## Al1 Si1 Te1 (space group R-3m, no. 166)
r2SCAN+rVV10 results
magnetization M: 0.00 Bohr magnetons per atom

## Li1 Ni1 Zn2 (space group Fm-3m, no. 225)
r2SCAN meta-GGA results
V/N: 12.2 Å³/atom

## Cs2 Ni1 Se4 (space group C2/m, no. 12)
r2SCAN+rVV10 results
crystallographic density Dx: 4.76 g/cm3
formation energy ΔEcp relative to the most competing phases: 12 meV/atom
E_coh: 3.29 eV atom⁻¹

## Cl6 Li2 V1 (space group P-31m, no. 162)
r2SCAN meta-GGA results
largest atom-resolved magnetic moment: 1.10 Bohr magnetons
magnetization: 0.07 T
energy change from FM to the most stable non-FM ordering: 14 meV per magnetic atom

## double perovskite Sr2CoNbO6 (space group Fm-3m, no. 225)
r2SCAN+U results
theoretical band gap: 2.46 eV

## La1 Sn3 Ti1 (space group P63/mmc, no. 194)
r2SCAN meta-GGA results
heat of formation: -0.59 eV atom⁻¹

## ilmenite-type ZnSiO3 (space group R-3, no. 148)
r2SCAN meta-GGA results
directionally averaged lattice thermal conductivity κl at room temperature for a monoisotopic composition (Peierls–Boltzmann equation, r2SCAN): 12.91 W/(m K)
relative weight of four-phonon processes in the scattering of heat-conducting phonons at room temperature (r2SCAN Boltzmann transport): 8 %

## Cl1 S1 Sm1 (space group Pmmn, no. 59)
r2SCAN+rVV10 results
crystallographic density Dx: 4.38 g/cm3
formation energy ΔEcp relative to the most competing phases: 60 meV/atom